First-principles data

ordered MnS0.5Te0.5 (Pmc2_1, orthorhombic); DFT (PBEsol); density: 4.410 g/cm³; mean distance to the nearest neighbour: 2.471 Å; lattice constant a: 4.145 Å; lattice constant b: 7.219 Å; lattice constant c: 6.783 Å; mean distance from the Mn site to its 4 nearest neighbours: 2.553 Å
LiCd2GaS4 (I-42m, tetragonal); DFT (r2SCAN); volume: 23 Å³ per atom
Hf3Rh (Pm-3n, cubic); HSEsol; density of states within about 0.2 eV of the Fermi level: 0.752 states/eV per atom
YVIr2Sb2 (Pmn21); PET-MAD-S 1.6 (machine-learned potential); shear modulus (Hill average): 46.89 GPa; Young's modulus (Hill average): 125.0 GPa; Poisson's ratio (Hill average): 0.333; longitudinal speed of sound in a polycrystal: 4.303 km/s; transverse speed of sound in a polycrystal: 2.152 km/s; elastic Debye temperature: 260.6 K
ordered IrIn0.2Al0.8 (P4/mmm, tetragonal); DFT-LDA; volume: 14 Å³ per atom
NaCdPS4 (I-4, tetragonal); SevenNet-0 (machine-learned potential); volume: 27 Å³ per atom
Fe5Co4Si3 (Imm2, orthorhombic); DFT-LDA (remark: doubtful: it includes the strain energy of another functional's geometry); energy of formation: -0.4 eV per atom
Nb7Ni (R-3m, rhombohedral), ε_[11-20] = -0.5%, uniaxial; DFT (PBEsol); volume: 17 Å³ per atom
In4AlP4Sb (R3m, rhombohedral), ε_[0001] = +0.5%, uniaxial; DFT (r2SCAN); energy relative to the unstrained cell: 0.221 meV/atom; uniaxial stress, positive in tension: 0.566 GPa
Ba2Bi2O7 (C2/m, monoclinic), -1.2% biaxial strain parallel to (010); DFT (PBEsol) (remark: doubtful); hole mass (harmonic mean over directions): 2.022 m_e
LiS2 (Pa-3); DFT (r2SCAN); volume: 18 Å³ per atom
W3NbAl2N2 (P3m1, trigonal), constrained to the Ti3NbAl2N2 lattice; DFT (PBEsol); density of states within about 0.2 eV of the Fermi level: 0.777 states/eV per atom
BaIrPbO6 (P312); TM; net moment: 0.3 μB per atom
Mo (Im-3m); M06-SX; calculated band gap: 0.0 eV [expt.: band gap 0 eV (a metal, no gap)]
Co2WAl3 (P-4m2); MACE-MPA-0 (machine-learned potential); shear modulus (Hill average): 54.34 GPa; Young's modulus (Hill average): 144.7 GPa; elastic constant C11: 234.1 GPa; elastic constant C12: 105.9 GPa; elastic constant C13: 94.96 GPa; elastic constant C33: 227.3 GPa
Na2CdSiSeS3 (Cmm2, orthorhombic); SOGGA11-X (remark: doubtful: it includes the strain energy of another functional's geometry); energy relative to the Cm order: 0.959 meV/atom